Simulation summary

r2SCAN, against HSE06's band edges run on Hf2ON2 (P1), interstitial O finished: acceptor transition level relative to the valence band maximum = 0.59 eV, distance of the deepest charge transition level from the closer band edge = 0.59 eV
r2SCAN, against HSE06's band edges run on rhombohedral GaZnAsS (R3m, rhombohedral), Zn-on-Ga antisite defect (Zn_Ga) finished: acceptor transition level relative to the valence band maximum = 0.12 eV, distance of the deepest charge transition level from the closer band edge = 0.12 eV
r2SCAN+rVV10, against HSE06's band edges run on cubic ordered Ga0.25Al0.75Sb (P-43m, cubic), Al-site Hg (Hg_Al) finished: acceptor transition level relative to the valence band maximum = 0.14 eV, distance of the deepest charge transition level from the closer band edge = 0.14 eV
r2SCAN+rVV10, against HSE06's band edges run on orthorhombic Bi3ScBa3 (Cmce, orthorhombic), Bi-site Ge (Ge_Bi) finished: acceptor transition level relative to the valence band maximum = 0.26 eV, distance of the deepest charge transition level from the closer band edge = 0.26 eV
r2SCAN+rVV10, against HSE06's band edges run on orthorhombic HgBiCsSe3 (Cmcm, orthorhombic), P interstitial (P_i) finished: acceptor transition level relative to the valence band maximum = 0.93 eV
r2SCAN, against HSE06's band edges run on orthorhombic Mg2AsN3 (Cmc21, orthorhombic), F interstitial (F_i) finished: acceptor transition level relative to the valence band maximum = 1.43 eV, distance of the deepest charge transition level from the closer band edge = 1.43 eV
r2SCAN+rVV10, against HSE06's band edges run on tetragonal ordered Mg0.4Cd0.6Se (I-4m2, tetragonal), Mg-site Cu (Cu_Mg) finished: acceptor transition level relative to the valence band maximum = 1.48 eV, distance of the deepest charge transition level from the closer band edge = 0.77 eV
r2SCAN, against HSE06's band edges run on GeSiO4 (P3121), Al on Si's site finished: acceptor transition level relative to the valence band maximum = 2.40 eV, distance of the deepest charge transition level from the closer band edge = 2.40 eV
r2SCAN+rVV10, against HSE06's band edges run on tetragonal Be4CdTe5 (I-4m2, tetragonal), Te-site As (As_Te) finished: acceptor transition level relative to the valence band maximum = 0.60 eV, distance of the deepest charge transition level from the closer band edge = 0.60 eV
r2SCAN+rVV10, against HSE06's band edges run on CdInPSe (R3m), Pd on In's site finished: acceptor transition level relative to the valence band maximum = 0.84 eV, distance of the deepest charge transition level from the closer band edge = 0.53 eV
r2SCAN, against HSE06's band edges run on rhombohedral NiSi64 (R-3m, rhombohedral), Si-site Mg (Mg_Si) finished: acceptor transition level relative to the valence band maximum = 0.12 eV, distance of the deepest charge transition level from the closer band edge = 0.12 eV
r2SCAN, against HSE06's band edges run on monoclinic ordered Ga0.75Al0.25N (Cm, monoclinic), Al-site Cd (Cd_Al) finished: acceptor transition level relative to the valence band maximum = 0.83 eV, distance of the deepest charge transition level from the closer band edge = 0.83 eV
r2SCAN, against HSE06's band edges run on periclase (MgO), Mg-site Li (Li_Mg) finished: acceptor transition level relative to the valence band maximum = 1.26 eV, distance of the deepest charge transition level from the closer band edge = 1.26 eV
r2SCAN+rVV10, against HSE06's band edges run on cinnabar-type HgSe (P3221, trigonal), Hg-site Na (Na_Hg) finished: acceptor transition level relative to the valence band maximum = 0.34 eV, distance of the deepest charge transition level from the closer band edge = 0.34 eV, defect PL peak position = 0.78 eV, classical carrier capture barrier ΔE_b = 0.49 eV
r2SCAN+rVV10, against HSE06's band edges run on Cd7ZnTe8 (F-43m), Ag on Cd's site finished: acceptor transition level relative to the valence band maximum = 0.19 eV, distance of the deepest charge transition level from the closer band edge = 0.19 eV
r2SCAN, against HSE06's band edges run on rhombohedral ordered Ba0.5Sr0.5O (R-3m, rhombohedral), F interstitial (F_i) finished: acceptor transition level relative to the valence band maximum = 1.22 eV, distance of the deepest charge transition level from the closer band edge = 1.22 eV